Calculated properties

FeCoPd2 (space group #119) by DFT (PBEsol) -> total magnetic moment per atom 1.36 μ_B/atom
TiNiSi4 (space group #123), fixed CoNiSi4 cell by DFT-LDA -> electronic DOS in a window of about ±0.2 eV centered on the Fermi energy 0.363 states/eV per atom
galena (PbS) (space group Fm-3m) by DFT (PBE) -> bulk modulus K 53 GPa; vs lab value: bulk modulus = 62.8 GPa (rocksalt (B1))
Ga2AlAs3 (space group #44), under biaxial strain of +2% in the (001) plane, other dimensions fixed by SevenNet-l3i5 (machine-learned potential) -> strain-induced change in total energy 7.874 meV atom⁻¹, average in-plane stress (σ_xx + σ_yy)/2 (tensile > 0) 2.555 GPa